| Crystal | Space group | Functional | Plasma frequency [eV] | Rms Fermi velocity [×10⁵ m/s] | Resistivity times mean free path [×10⁻¹⁶ Ω m²] | Lowest plasma frequency [eV] | Highest plasma frequency [eV] | Resistivity times mean free path along best axis [×10⁻¹⁶ Ω m²] |
|---|---|---|---|---|---|---|---|---|
| Ca3Mg2Zn7 | R-3m | r2SCAN | 5.30 | 7.09 | 13.1 | 5.14 | 5.38 | 13.1 |